Computed values

Si0.75Ge0.25(001) channel strained to Si with HfO2/SiO2 as gate dielectric, Si atom (bonded to 2 O at 1.64 to 1.66 Å, 1 Si at 2.31 Å and 1 Ge at 2.33 Å; bonded to the added O; 0.7 Å into the Si0.75Ge0.25 from the Si0.75Ge0.25/SiO2 interface at the channel's upper face) at a Si dangling bond (backed by one Ge, one O and one Si) with added OH (charge 0; 0.2 Å into the amorphous SiO2 from the Si0.75Ge0.25/SiO2 interface at the channel's upper face) in a stack / PBEsol ΔSCF on HSE06 geometries (remark: atoms' shifts narrowly missed their lab check; one small model of the interface; the alloy is an ordered stand-in; the frozen core made Si's shifts 12% too large in test molecules) / core-level Si 2p binding-energy shift (relative to the same atom without the defect): 0.46 eV / initial-state part of the Si 2p shift (relative to the same atom without the defect): 0.34 eV / final-state (screening) part of the Si 2p shift (relative to the same atom without the defect): 0.12 eV
reaction Co(EtCp)2(g) + 2 SiH3CH3(g) → CoSi2(s) + 2 cyclo[C(CHCH3)CHCHCHCH](g) + 2/7 cyclo[C(CCH2)CHCHCHCH](g) + 43/7 H2(g) / ωB97M-V with measured sublimation enthalpies and rev-vdW-DF2's formation energy of the solid (remark: this method missed its lab check) / reaction enthalpy at 298 K: 2.26 eV
stibnite Sb2S3 [Pnma], Co on Sb's site, on the 4c site with 5 S neighbours at a mean 2.70 Å / HSE06 (remark: this charge state isn't settled) / distance from the Co atom to its nearest neighbour, S (charge +5): 2.25 Å / displacement of the Co atom from the lattice site (charge +5): 0.78 Å / distance from the Co atom to its nearest neighbour, S (charge -1): 2.35 Å / displacement of the Co atom from the lattice site (charge -1): 0.45 Å / distance from the Co atom to its nearest neighbour, S (charge -3): 2.36 Å / displacement of the Co atom from the lattice site (charge -3): 0.24 Å
cubic GaAs, Ga-Li pair (Ga_As–Li_i), in its lowest form at each charge / r2SCAN / lowest principal value of the elastic dipole (positive if it expands the crystal) (charge 0): 0.7 eV / middle principal value of the elastic dipole (positive if it expands the crystal) (charge 0): 6.3 eV / highest principal value of the elastic dipole (positive if it expands the crystal) (charge 0): 7.8 eV
tetragonal rutile SnO2, Zn-vacancy pair (Zn_Sn–V_O), in its lowest form at each charge / HSE06 (remark: the supercell may bias an open shell's anisotropy; not checked against measurements) / transition level above the valence band top at a hydrostatic volume change of -1.5% (+1/0): 0.666 eV / transition level above the valence band top at a hydrostatic volume change of +1.5% (+1/0): 0.706 eV / transition level above the valence band top at +2% biaxial strain in the (001) plane (+1/0): 0.715 eV / transition level above the valence band top at -1% strain under uniaxial stress along [100] in the most favourable orientation (+1/0): 0.687 eV / transition level above the valence band top at +1% strain under uniaxial stress along [100] in the most favourable orientation (+1/0): 0.697 eV
α-SiO2 (quartz) (10-10) with 7.6 vicinal Si–OH per nm², etch step (*O)3SiF + HF(g) → (*O)2SiF2 + *OH (HF breaking the Si-O back bond, with a neighbouring group of the surface as the proton's relay), 1.31 nm² cell / rev-vdW-DF2//r2SCAN+rVV10 (remark: not checked against measurements) / adsorption energy before reaction (negative if bound): -0.65 eV / reaction energy (from the separated reactants to the product): -0.34 eV
amorphous Ga-Zn oxide (Ga:Zn = 1:5), O atom (bonded to 4 Zn; 1.51 Å from the defect) at an O vacancy holding one H (charge +1; as H on metal; the missing O was bonded to 1 Ga and 3 Zn; nearest metals Zn at 1.9 Å, Ga at 2.0 Å, Zn at 2.0 Å, Zn at 2.4 Å and Zn at 3.1 Å) / r2SCAN (remark: not checked against measurements; a learned potential made the glass; without the cell's charged background, about 0.2 eV higher per unit of positive charge; with the core hole its sign may differ) / initial-state O 1s binding-energy shift (relative to its element's mean in the defect-free film): -0.03 eV / initial-state O 1s binding-energy shift (relative to the same atom without the defect): 0.36 eV
the reaction Si2H6* → SiH3SiH2* + H* on Rh(211) precovered with 5.6 Cl per nm², 1.07 nm² cell / optB88-vdW//rev-vdW-DF2 (remark: not checked against measurements; an adsorbed state may be short-lived; only a state on top of the layer, and a chemisorbed one may have been missed; it may split as it lands; a bond is so stretched that an adsorbate may be little more than its pieces) / reaction energy (each species adsorbed separately): -1.64 eV